Calculated properties

Compound; Symmetry; System; experimental value; Functional; Remark; Result
cesium erbium sulfide (Cs3ErS3); C2/m; -; -; r2SCAN+rVV10; 4f moments left out; magnetization M 0.00 μB per atom
Mo2Si; P-31m; -; -; r²SCAN; -; minimum over directions of the phonon-limited resistivity ρ at 300 K (r2SCAN, with SOC correction if any) 27.57 uOhm cm
Nd5GeSe4; I4/m; -; -; r²SCAN; -; lowest principal value of ρ_e-ph at 300 K from the r2SCAN functional 24.08 uOhm cm
AgAsS; Pnma; -; -; r2SCAN+rVV10; -; volume per atom 23.0 Å³/atom
Bi4O7; P-1; (101) surface; -; r2SCAN+rVV10; may be polar; surface energy σ 0.76 J m-2
La3SbN2; Pmmn; -; -; r²SCAN; -; "modulus of elasticity in shear 31 GPa; elastic modulus (E) 81 GPa"
calcium tantalum oxide (Ca4Ta2O9); P-3c1; -; -; r²SCAN; -; clamped-ion permittivity ε_∞ computed with the r2SCAN functional 3.63
Nd2Hg5 intermetallic; Ibam; -; -; r²SCAN; 4f moments left out; magnetization M 0.00 μB per atom
niobium chromium silicide (Nb4CrSi3); I4/mcm; -; -; r²SCAN; -; "ratio of the two largest principal plasma energies (smaller/larger) 1; fraction of incident solar radiation absorbed by a flat surface 42 %; visible light transmittance of a film 200 nm thick 0.00 %; −ε′/ε″ (555 nm) 0.00; R at 555 nm 54 %; difference in %R between polarizations (λ = 555 nm) 3 points"
chalcopyrite ZnSiAs2; -; start: r²SCAN; band gap = 1.7 eV (chalcopyrite, 300 K, direct); GW (G₀W₀@r2SCAN); -; theoretical bandgap energy 1.93 eV
SrAgBi intermetallic; P63/mmc; -; -; Meep, on r2SCAN; -; "wire-grid extinction ratio (ER) at λ = 248 nm 21.7 dB; optical transmission through the wire-grid polarizer (WGP) at 248 nm 44 %"
ZnLi2SiTe4; I-42m; -; -; r2SCAN+rVV10; -; "energy separation to the next conduction band at the CBM 1.18 eV; closest approach in energy of the top valence band to the next lower band around the VBM 0.00 eV; m_h* along the lightest direction 0.66 m_e; maximum eigenvalue of the hole effective-mass tensor 4.89 m_e; abs(E_v↑ − E_v↓) 0.00 eV; energy separation between the highest and second-highest valence bands at the VBM k-point 0.32 eV"
Cs2TeS2; Cmc21; -; -; r2SCAN+rVV10; -; theoretical bandgap energy 1.51 eV
Sr3Ta2O8; C2/c; -; -; r²SCAN; -; "theoretical density 6.29 g/cm³; energy relative to competing phases 68 meV per atom; cohesive energy E_c 6.63 eV/atom"
Bi2SiSe4; R3m; -; -; r2SCAN+rVV10; -; volume per atom 26.5 Å³/atom
dysprosium nickel silicide (DyNi6Si4); P-6m2; -; -; r²SCAN; -; formation enthalpy -0.69 eV/atom